First-principles data

TiB2 (titanium diboride) (space group P6/mmm), one C atom captured by the Ti monovacancy, 3-fold B-coordinated C, matrix B moved away from the lattice positions / r²SCAN / minimum C-B distance 1.66 Å / off-centre distance of carbon from the closest ideal boron site (vacated) 0.01 Å / C displacement from the center of the nearest Ti vacancy 2.4 Å